Calculated properties

Q: What does DFT-PBEsol give for RbNa₂H₃ (space group Immm)?
A: The heat of formation is -0.19 eV/atom.